crystal & symmetry & method & remark & magnetic moment [μB per atom] \\
\hline
NdPd4As2 (neodymium palladium arsenide) & P42/mnm & DFT-r2SCAN & 4f moments left out & 0.00 \\
YGe$_{64}$ & P$\bar{4}$3m, cubic & DFT-r2SCAN & - & 0.00 \\